Simulation summary

1. YSc2N3 (I4/mmm): r2SCAN hole mass (harmonic mean over directions) 0.359 m_e, shear modulus (Hill average) 146.9 GPa, Young's modulus (Hill average) 350.4 GPa, elastic constant C11 388.8 GPa, elastic constant C12 81.11 GPa
2. monoclinic WMoSSe₃ (Cm, no. 8): PBE+D3(BJ) hole mass (harmonic mean over directions) 0.893 m_e
3. trigonal GaAl₂AsSb₂ (P3m1, no. 156): r2SCAN hole mass (harmonic mean over directions) 0.134 m_e
4. monoclinic Ge₄SSe₃ (Pm, no. 6): rVV10 hole mass (harmonic mean over directions) 0.575 m_e, shear modulus (Hill average) 15.49 GPa, Young's modulus (Hill average) 39.33 GPa, Poisson's ratio (Hill average) 0.269
5. cubic CsRbPdCl₆ (F4̄3m, no. 216): r2SCAN (remark: doubtful) hole mass (harmonic mean over directions) 1.750 m_e
6. triclinic Mg₄Sn₂SiGeN₈ (P1, no. 1): optB86b-vdW (remark: doubtful) hole mass (harmonic mean over directions) 0.756 m_e
7. triclinic Mg₂H₄MoWO₁₀ (P1, no. 1): PBE (remark: doubtful) hole mass (harmonic mean over directions) 7.288 m_e
8. rhombohedral Al₅PAs₄ (R3m, no. 160): PBE hole mass (harmonic mean over directions) 0.256 m_e, shear modulus (Hill average) 41.19 GPa, Young's modulus (Hill average) 103.3 GPa, elastic constant C11 132.4 GPa, elastic constant C12 42.80 GPa
9. rhombohedral LuInAl₂O₆ (R3, no. 146): mBJ hole mass (harmonic mean over directions) 2.843 m_e
10. rhombohedral InGaSc₂O₆ (R3, no. 146): LDA (remark: doubtful) hole mass (harmonic mean over directions) 2.087 m_e
11. orthorhombic Al₂GaAs₃ (Cmc2₁, no. 36): PBE hole mass (harmonic mean over directions) 0.210 m_e, shear modulus (Hill average) 39.12 GPa, Young's modulus (Hill average) 97.80 GPa, highest zone-centre vibration of the computed cell 345.4 cm⁻¹, energy of mixing from GaAs and AlAs in the P63mc structure 2.908 meV/atom
12. rhombohedral CdI₂ (R3m, no. 160), 2D slab, 3 ML: r²SCAN+rVV10 hole mass (harmonic mean over directions) 0.601 m_e
13. cubic Li₆CdBr₈ (Fm3̄m, no. 225): PBE+D3(BJ) (remark: doubtful) hole mass (harmonic mean over directions) 1.183 m_e
14. trigonal InAl₂P₂As (P3m1, no. 156): revTPSS hole mass (harmonic mean over directions) 0.242 m_e
15. orthorhombic Cd₄SSeTe₂ (Pmm2, no. 25): LDA hole mass (harmonic mean over directions) 0.111 m_e, shear modulus (Hill average) 15.77 GPa, Young's modulus (Hill average) 42.94 GPa
16. monoclinic Cd₂ZnCl₆ (C2/m, no. 12): PBE+D3(BJ) (remark: doubtful) hole mass (harmonic mean over directions) 1.924 m_e
17. tetragonal Sn₃O₄ (P4₂/mbc, no. 135): PBE hole mass (harmonic mean over directions) 1.036 m_e
18. monoclinic Bi₂Sb₂Se₃Te₃ (Cm, no. 8), 2D slab, 2 ML: PBE+D3(BJ) hole mass (harmonic mean over directions) 0.318 m_e
19. rhombohedral Al₂TeSe (R3m, no. 160), 2D slab, layer number N = 1: PBE+D3(BJ) hole mass (harmonic mean over directions) 0.227 m_e
20. orthorhombic W₂S₃Te (Pmc2₁, no. 26): vdW-DF-C09 hole mass (harmonic mean over directions) 0.861 m_e
21. monoclinic TlTiPSe₅ (C2/m, no. 12): PBEsol (remark: doubtful) hole mass (harmonic mean over directions) 1.120 m_e
22. tetragonal Sr₂HfZrS₂O₄ (I4/m, no. 87): BLYP (remark: doubtful) hole mass (harmonic mean over directions) 3.594 m_e
23. orthorhombic MgHf₂O₅ (Cmcm, no. 63): PBE (remark: doubtful) hole mass (harmonic mean over directions) 1.047 m_e
24. monoclinic ZrSn₂S₃Se₃ (Cm, no. 8): LDA (remark: doubtful: the gap is so narrow that the bands may be inverted) hole mass (harmonic mean over directions) 0.379 m_e